## orthorhombic MgRbCsI4 (space group #65)
WC results
remark: doubtful: it includes the strain energy of another functional's geometry
relative energy E_rel (reference: I4mm ordering): -0.045 meV per atom